First-principles data

RbBi2F7 in Cmmm by r2SCAN -> enthalpy of formation -2.68 eV/atom
SrPd2Ga in P63/mmc by r2SCAN -> crystal density 7.03 g/cm³, atomisation energy per atom 3.94 eV/atom, electronic density of states at the Fermi level N(EF) 0.445 per eV per atom
AlLiS2 in R-3m by LDA -> TDDFT absorption depth at 30.4 nm 394.8 nm, TDDFT absorption depth at 58.4 nm 18.6 nm, TD-DFT reflectivity R at λ = 30.4 nm 0.25 %, TD-DFT reflectivity R at λ = 58.4 nm 12.5 %, optical penetration depth at 30.4 nm divided by that at 58.4 nm 21.2
Hg5As2I4 in I-4, carriers: electrons by PBEsol, with the gap widened to HSE06's -> electronic part of the relative permittivity after widening the bandgap to that of HSE06 6.9, static dielectric constant ε0 with a scissor correction to the HSE06 gap 20.5
Bi2Pd2Li3 in R3m, wavelength: 633, thickness: 10 by PBEsol -> plasma energy (minimum over polarisation directions) 5.44 eV, energy width ΔE of the transparent range above the lowest plasmon resonance 0.00 eV, optical reflectance for 633 nm light 75 %, localised surface plasmon Q factor (−ε1/ε2) for 633 nm light 2.21, color coordinate L* 71, color coordinate a* 31
Zr4C2S3 in R3m by r2SCAN, from the optical spectrum -> ħω_p (Drude) 2.68 eV
CdHgPt2 in P4/mmm by anisotropic Eliashberg theory in r2SCAN -> superconducting transition temperature from anisotropic Eliashberg theory with the r2SCAN functional 0.0 K
TlKCs2F6 in Fm-3m by r2SCAN, of the electrons alone, at long wavelengths -> refractive index n 1.506, double refraction 0.000
CdHgRh in P4/mmm by r2SCAN -> net magnetization 0.00 μB/atom
Mg2Au in Pnma by r2SCAN -> calculated Eg 0.00 eV
Sn2SeS in Pmc2_1 by r2SCAN -> electron effective mass 0.22 m_e
AcC2 in I4/mmm by anisotropic Eliashberg theory in PBEsol -> superconducting transition temperature from anisotropic Eliashberg theory 0.9 K
InNa2Br3 in P4/nmm by HSE06 -> calculated lowest direct bandgap 2.76 eV
LiWSbO6 in Pbcn by r2SCAN+rVV10 -> volume per atom 10.7 Å³ per atom
Au2HgSn3 in P63/mcm by r2SCAN+rVV10 -> crystal density 10.89 g/cm³, ΔE vs. competing phases 73 meV atom⁻¹, atomisation energy per atom 3.15 eV/atom, electronic density of states at the Fermi level N(EF) 0.45 per eV per atom
BeTaB in P6_3/mmc by the learned potential PET-MAD, at its own relaxed structure and not DFT's -> volume after relaxation with a machine learning potential 9.87 Å³ per atom, E_f (MLIP energies, MLIP-relaxed geometries) -0.648 eV/atom, machine-learned force field energy above the hull of competing phases at MLFF-optimised geometries 20 meV atom⁻¹
Sb2OSeS in C2/m by r2SCAN+D4 -> enthalpy of formation -0.68 eV/atom
ScTlCs2Cl6 in Fm-3m by r2SCAN -> electron effective mass in the lightest direction 7.721 m_e, heaviest principal electron mass 7.721 m_e, conduction-band density of states effective mass 11.284 m_e, energy separation to the next conduction band at the CBM 0.11 eV, smallest principal effective mass of holes 0.837 m_e, mh* along the heaviest direction 0.837 m_e
Y2RuIn in P4/mmm by PBE -> crystal density 6.96 g/cm³, ΔE vs. competing phases -47 meV atom⁻¹, atomisation energy per atom 4.82 eV/atom, electronic density of states at the Fermi level N(EF) 0.45 per eV per atom
Al2CuKTe4 in Ama2 by r2SCAN+rVV10 -> energy separation to the next band at the valence band maximum 0.89 eV, minimum energy separation to the next conduction band for states near the CBM 0.63 eV, minimum energy spacing between the highest and second-highest valence bands near the band edge 0.68 eV
SnNi2Ce2 in Immm by r2SCAN -> enthalpy of formation -0.50 eV/atom
RuAcGe in P4/nmm by phonons alone in r2SCAN, at 300 K -> electron mean free path λ (300 K) 3.4 nm
PbBiO2I in Cmcm by HSE06 -> volume per atom 22.8 Å³ per atom
LiOCN in R3m by r2SCAN -> ω_max(Γ) without LO-TO splitting 2288 1/cm, dominant Raman peak position (120–400 cm⁻¹ window) 253 1/cm, Raman scattering efficiency of the strongest peak in the 120–400 cm⁻¹ range 2.1 10⁻⁹ per cm and steradian, total Raman efficiency S_tot in the 120–400 cm⁻¹ window without LO lines 3.0 10⁻⁹ per cm and steradian, area of the dominant Raman band in the 120–400 cm⁻¹ window normalised to the whole-spectrum area 0.0 %
Zn2BiLi3O6 in C2/m by a calculation of effective masses (r2SCAN on HSE06's structure, without spin-orbit coupling) -> smallest principal effective mass of holes 2.29 m_e, mh* along the heaviest direction 4.87 m_e, energy separation to the next band at the valence band maximum 0.24 eV, minimum energy separation to the next conduction band for states near the CBM 3.90 eV, minimum energy spacing between the highest and second-highest valence bands near the band edge 0.00 eV
GaIn2FeSe4 in P1 by r2SCAN+rVV10 -> calculated Eg 0.48 eV
AlNaSeS in Cc by r2SCAN+rVV10 -> enthalpy of formation -1.31 eV/atom
Ga21Cu8Ag9O36 in P-3m1 by PBEsol -> net magnetization 0.00 μB/atom
ZrSnO3 in R3m by r2SCAN+rVV10 -> net magnetization 0.00 μB/atom
WO3 in I4mm by r2SCAN+D4 -> enthalpy of formation -2.19 eV/atom; vs measured: WO3 (P21/c): formation enthalpy = -201.45 kcal/mol (298 K, yellow form)
Rb2ZrO3 in Cmcm by r2SCAN+rVV10 -> mh* along the heaviest direction 33.11 m_e, energy separation to the next band at the valence band maximum 0.22 eV, minimum energy separation to the next conduction band for states near the CBM 0.89 eV, minimum energy spacing between the highest and second-highest valence bands near the band edge 0.04 eV
CdBeTe2 in I-42d by HSE06 -> calculated lowest direct bandgap 2.71 eV